DFT results

r2SCAN+rVV10 predicts that NH₃ on clean Nb(110) (coverage 0.81 per nm², intact) has a shortest bond from adsorbate N to surface Nb of 2.33 Å and a largest change in N-H bond length on adsorption of 0.004 Å. rev-vdW-DF2 predicts that CH3NH2 adsorbed on Si-terminated NbSi2(10-12) (remark: the surface itself rearranges) has a shortest bond from adsorbate N to surface Nb of 2.38 Å, a C-H bond length within the adsorbate of 1.10 Å, a C-N bond length within the adsorbate of 1.49 Å and a longest N-H bond length within the adsorbate of 1.03 Å.